Formula; Case; Theory; Remark; Result
amorphous gallium-zinc oxide (5:1 Ga:Zn); O atom (of those within 4 Å) whose 1s level changes most at an O vacancy (charge +2); HSE06 ΔSCF on r²SCAN geometries; "not checked against measurements; a learned potential made the glass; some sites include a lasting rearrangement of the glass"; site-to-site variation (1σ) in the O 1s core-level shift across 35 sites 0.50 eV
In-Ga-Zn oxide (amorphous, 5:1:3 metal atomic ratio); hydroxyl's O at an O vacancy holding two H (charge +2); r²SCAN ΔSCF; "a learned potential made the glass; some sites include a lasting rearrangement of the glass"; site-to-site variation (1σ) in the O 1s core-level shift across 6 sites 0.29 eV